Calculated properties

## rock-salt BaO in Fm-3m
r2SCAN+rVV10 results
density: 6.06 g/cm³
energy above competing phases: -513 meV/atom
cohesive energy: 5.37 eV/atom
observed: density = 5.992 g/cm³ (rock salt, 298 K, X-ray density), cohesive energy = 235 kcal/mol (atomization energy per formula unit)

## Ge2 Mo1 O6 in C2/c
r2SCAN+U results
density: 4.70 g/cm³
energy above competing phases: 109 meV/atom

## Ti2AlB6 in P6/mmm
DFT (r2SCAN) results
density: 4.07 g/cm³
energy above competing phases: 41 meV/atom
cohesive energy: 6.29 eV/atom
states at Fermi level: 0.16 per eV per atom

## Co2 Ga3 La3 in Cmcm, spin polarization neglected
DFT (r2SCAN) results
density: 7.29 g/cm³
cohesive energy: 4.08 eV/atom
states at Fermi level: 0.968 per eV per atom

## TiPtSi in Pnma
DFT (r2SCAN) results
density: 10.17 g/cm³
energy above competing phases: -128 meV/atom
cohesive energy: 6.08 eV/atom
states at Fermi level: 0.14 per eV per atom

## BaPd3O6 in Cmmm, no spin
DFT (r2SCAN) results
density: 7.21 g/cm³
cohesive energy: 4.12 eV/atom
states at Fermi level: 0.301 per eV per atom

## In1 S3 Si1 in P1
DFT (r2SCAN) results
density: 3.25 g/cm³
energy above competing phases: 27 meV/atom
cohesive energy: 3.90 eV/atom

## Li3Fe3OF7 in Cc
DFT (r2SCAN) results
density: 3.64 g/cm³
energy above competing phases: 99 meV/atom
cohesive energy: 4.48 eV/atom

## AgBi in P63/mmc
r2SCAN+rVV10 results
density: 10.46 g/cm³
cohesive energy: 2.74 eV/atom
states at Fermi level: 0.419 per eV per atom

## La1 Nb1 Si3 in P63/mmc
DFT (r2SCAN) results
density: 5.37 g/cm³
energy above competing phases: 7 meV/atom
cohesive energy: 5.55 eV/atom
states at Fermi level: 0.51 per eV per atom

## KBaP3O9 in P-1
r2SCAN+rVV10 results
density: 3.29 g/cm³
energy above competing phases: 19 meV/atom
cohesive energy: 5.48 eV/atom

## C1 Cr2 in Pbcn
DFT (r2SCAN) results
density: 6.08 g/cm³
energy above competing phases: 5 meV/atom
cohesive energy: 4.86 eV/atom
states at Fermi level: 0.49 per eV per atom

## Mg1 Ni2 O3 in Immm
DFT (r2SCAN) results
density: 5.75 g/cm³
energy above competing phases: 9 meV/atom

## β-Ag2Te in P21/c
DFT (r2SCAN) results
density: 8.25 g/cm³
energy above competing phases: 8 meV/atom
cohesive energy: 2.76 eV/atom
states at Fermi level: 0.01 per eV per atom
observed: density = 8.35 g/cm³ (hessite, orthorhombic, calculated from X-ray cell), cohesive energy = 2.82 eV per atom (heats of formation)

## Fe3 Mn5 in Cmmm
DFT (r2SCAN) results
density: 7.25 g/cm³
energy above competing phases: 71 meV/atom
cohesive energy: 3.70 eV/atom
states at Fermi level: 0.54 per eV per atom

## Ge1 Ra1 in Cmcm
DFT (r2SCAN) results
density: 6.92 g/cm³
energy above competing phases: -8 meV/atom
cohesive energy: 3.22 eV/atom
states at Fermi level: 0.25 per eV per atom